DFT results

r2SCAN predicts that MgB2C2 (001) (I4/mcm, No. 140) has a surface formation energy of 0.99 J/m^2. r2SCAN gives B1 KCl (110) a surface formation energy of 0.24 J/m^2. In experiments on KCl (Fm-3m), the surface energy is 0.11 J/m² (298 K). r2SCAN gives HgZn4Se4S (152) (Imm2, No. 44) a surface formation energy of 0.39 J/m^2. r2SCAN gives Mg2Cd3Se5 (310) (Cmc21, No. 36) a surface formation energy of 0.39 J/m^2. r2SCAN+rVV10 predicts that the (10-1) surface of As4Se4 (P21/c) has a surface formation energy of 0.20 J/m^2. r2SCAN gives CuPN2 (112) (I-42d, No. 122) (remark: may be polar) a surface formation energy of 1.63 J/m^2. r2SCAN predicts that Ti7NbC8 (100) (Fm-3m, No. 225) has a surface formation energy of 1.73 J/m^2. r2SCAN gives BaAlBO4 (110) (C2, No. 5) (remark: perhaps lowered by a distortion) a surface formation energy of 0.99 J/m^2.